Computed values

Task: estimate the PBEsol ΔSCF on r2SCAN+rVV10 geometries result for a surface Ru atom (bonded to 6 Al and 4 Ru, and to C of the adsorbate; 0.1 Å above the adsorbate-free surface's top heavy atom) beside intact adsorbed NiCp2 on bare, unpassivated (110) RuAl (surface concentration Γ = 1.00 nm⁻²) (remark: its lab check passed, but had no case like this; partly dissociated, with a bond stretched by over 18%).
Answer: Ru 3d5/2 core-level shift with respect to the substrate line 0.11 eV